{"formula": "Mo2Nb2CN3", "sg": "#156", "case": "neutral C-on-N antisite (site 2 of 3), 32-atom simulation cell, with respect to the elemental phases", "xc": "DFT (PBEsol)", "energy of formation [eV]": 1.48}
{"formula": "TaGe2 (tantalum germanide)", "sg": "#70", "case": "(001)-oriented surface, slab thickness = 8.9 Å", "xc": "DFT (PBE)", "work function Φ [eV]": 4.29}
{"formula": "W-Mo compound WMo2", "sg": "#164", "case": "(10-10)-oriented surface, slab thickness = 15.4 Å", "xc": "PET-MAD-S 1.6 (machine-learned potential)", "surface energy per unit area [J/m^2]": 3.30}
{"formula": "Pt3SSe2Te3", "sg": "#156", "case": "two-dimensional structure, 1-layer-thick film", "xc": "DFT (LDA)", "remark": "doubtful: it includes the strain energy of another functional's geometry", "formation energy per atom [eV atom⁻¹]": -0.34}